the study of adsorption in BEEF-vdW (on RPBE's structures) run on Nb₅Se₄ (No. 87), (110) facet finished: spread of the adsorption energy of H over BEEF-vdW's ensemble = 0.11 eV, spread of the adsorption energy of N over BEEF-vdW's ensemble = 0.23 eV, spread of the adsorption energy of H less that of N over BEEF-vdW's ensemble = 0.24 eV